Computed values

* OH-terminated amorphous HfO₂ (6.7 OH nm⁻²), tris(methylcyclopentadienyl)yttrium adsorbed on a full inhibitor layer of butanethiol (bound by BuSH + OH* → C4H9S* + H2O; 3.3 per nm²), less one molecule per cell,, supercell area of 1.19 nm²: transition-state theory on r2SCAN+rVV10 (remark: not checked against measurements; one patch of a glass that a learned potential made; with estimated vibrations) Arrhenius desorption activation energy of the intact molecule at 250 °C 1.41 eV, log10(ν_des / s⁻¹) for desorption of the intact molecule at 250 °C 19.8, log10 of the first-order rate constant for molecular desorption in s⁻¹ at 150 °C 3.0, log10 of the first-order rate constant for molecular desorption in s⁻¹ at 250 °C 6.2, log10 of the first-order rate constant for molecular desorption in s⁻¹ at 350 °C 8.4